Sn2YMg (space group I-42m, No. 121)
functional: LDA
D(E) averaged from about 0.4 eV below to about 0.4 eV above EF: 0.294 states/eV per atom

1T-TaS2, Zn(Ta), doped with 25% zinc
functional: HSE12s
D(E) averaged from about 0.4 eV below to about 0.4 eV above EF: 0.244 states/eV per atom

GaSc17B36 (space group R-3m, No. 166)
functional: HSE06
D(E) averaged from about 0.4 eV below to about 0.4 eV above EF: 0.212 states/eV per atom

Co5MnGe3 (space group P6_3/mcm, No. 193), Zn(Co) (11-fold site), 1/20 substitution
functional: PBEsol
remark: not the ground state
D(E) averaged from about 0.4 eV below to about 0.4 eV above EF: 0.985 states/eV per atom
spin polarization near the Fermi level: -12.80 %
net spin magnetization integrated over the cell: 13.82 μB
largest single-site spin moment (m_max): 2.501 μB

RhNbSi (space group Pnma, No. 62), Nb(Rh)⁰, 24 atoms per supercell
functional: PBEsol
D(E) averaged from about 0.4 eV below to about 0.4 eV above EF: 0.517 states/eV per atom

BiLa2S (space group R-3m, No. 166), Ba(La), 1/14 substitution
functional: BLYP
D(E) averaged from about 0.4 eV below to about 0.4 eV above EF: 0.475 states/eV per atom

MgTiRh4Zn2 (space group P4/mmm), Ga substituting for Zn (site 1 of 2), 1 in 8
functional: r²SCAN
D(E) averaged from about 0.4 eV below to about 0.4 eV above EF: 0.348 states/eV per atom

WGe2 (space group I4/mmm), Mg substituting for Ge, 1 in 18
functional: HISS
D(E) averaged from about 0.4 eV below to about 0.4 eV above EF: 0.227 states/eV per atom